ZnP in Pbca by r2SCAN meta-GGA -> ΔH_f -0.25 eV per atom
CePd5Al2 in I4/mmm by r2SCAN meta-GGA -> Ce magnetic moment 0.80 μ_B
Ta5Sn2Si in I4/mcm by r2SCAN meta-GGA -> ρ × λ (worst axis) 26.4 ×10⁻¹⁶ Ω m²
Mg2Ni3Ga in R-3m by r2SCAN meta-GGA -> spectral width of the indefinite-permittivity range 0.00 eV, average interband ε₂ between 800 and 2500 nm 58